Q: What does rVV10 give for GeO12Si3Zr2 in P2, No. 3 (remark: doubtful: it includes the strain energy of another functional's geometry)?
A: The alloy formation enthalpy from the P2 parent compounds GeSiO4 and ZrSiO4 is -34.40 meV atom⁻¹.

Q: What does MACE-MPA-0+D3(BJ) (machine-learned potential) give for Ge2O12Si3Zr in P1, No. 1 (remark: doubtful: the cell and its end members may not have kept one structure)?
A: The alloy formation enthalpy from the P2 parent compounds GeSiO4 and ZrSiO4 is 1.482 meV atom⁻¹.